SrCaSc2N2O2 in Pm by MACE-MPA-0 (machine-learned potential) (remark: without LO-TO splitting) -> highest zone-center phonon 510 cm-1
MoSi2-type Au2Al in I4/mmm, +0.5% biaxial strain in the (001) plane by PBEsol+SOC -> density of states within about 0.2 eV of the Fermi level 0.249 states/eV per atom, mean Fermi velocity 10.94 10⁵ m/s, energy relative to the unstrained cell 0.358 meV/atom, mean in-plane stress, positive in tension 0.717 GPa
AlGaSe$_4$Sr in Ama2, no. 40, same cell size and shape as BaAlGaSe$_4$ by DD-RSH-CAM -> theoretical band gap 4.17 eV
As$_6$Cu$_2$Ge$_3$Pb in P1, no. 1 by MACE-MPA-0 (machine-learned potential) -> transverse speed of sound in a polycrystal 1.692 km/s, elastic Debye temperature 196.9 K
Cd2Zn3S3Te2 in R3m by SG4 -> volume 24.7 Å³/atom
Te$_6$TiZr$_2$ in C2/m, no. 12 by r2SCAN+rVV10 -> lowest optical phonon at the zone centre (negative if imaginary) 49.08 cm⁻¹
Mg2CaBN3 in P63/mmc, -1% biaxial strain in the (0001) plane by vdW-DF-cx -> density of states within about 0.4 eV of the Fermi level 0.182 states/eV per atom
ordered ZnS$_{0.75}$Se$_{0.25}$ in Cm, no. 8 by PBEsol -> lowest optical phonon at the zone centre (negative if imaginary) 61.07 cm⁻¹, mean electronic relative permittivity 6.317, long-wavelength refractive index (mean over directions) 2.513
Cu$_3$MnNi$_4$ in Fmm2, no. 42 by r2SCAN -> formation energy -0.02 eV/atom
RbLi2ScAs2 in P-3m1 by AM05 -> volume 22.3 Å³/atom
LuS$_4$Ta in C2/c, no. 15, +1% [001] uniaxial strain by optB88-vdW -> volume 21.0 Å³/atom
Co$_2$Ni$_3$Ti$_3$ in P$\bar{6}$2m, no. 189 by r2SCAN+rVV10 -> formation energy -0.26 eV/atom
Ge$_3$Si$_2$Sn in Imm2, no. 44 by PET-OMAD-S (machine-learned potential) -> bulk modulus 66 GPa
YPdZnGe2 in I-4m2 by r2SCAN -> density of states within about 0.2 eV of the Fermi level 0.198 states/eV per atom
ordered Ti$_{0.5}$Hf$_{0.5}$Zn$_2$ in F$\bar{4}$3m, no. 216, same cell size and shape as TiNbZn$_4$ by PBEsol -> magnetic moment 0.31 μB/atom
CdGa$_2$O$_4$ in P$\bar{4}$2m, no. 111 by SevenNet-0 (machine-learned potential) -> shear modulus (Hill average) 31.48 GPa, Young's modulus (Hill average) 84.23 GPa, elastic constant C11 105.1 GPa, elastic constant C12 81.99 GPa, elastic constant C13 66.11 GPa, elastic constant C33 142.7 GPa